First-principles data

- CH6N2OS [P21/c]: r2SCAN+rVV10 distance to the next valence band 0.00 eV
- CaLaCuSeS2 [Cmcm]: DFT-r2SCAN distance to the next valence band 0.00 eV
- KNaTlSb [F-43m]: r2SCAN+rVV10 distance to the next valence band 2.31 eV
- Ba3SrTe4 [Cmmm]: r2SCAN+rVV10 distance to the next valence band 0.00 eV
- RbY3F10 [Fm-3m]: DFT-r2SCAN distance to the next valence band 0.00 eV
- SrAgP [I41md]: DFT-r2SCAN distance to the next valence band 0.53 eV
- KLiZnS2 [I-4m2]: DFT-r2SCAN distance to the next valence band 0.00 eV
- (H5O2)(BF4) [P21/c]: r2SCAN+rVV10 distance to the next valence band 0.00 eV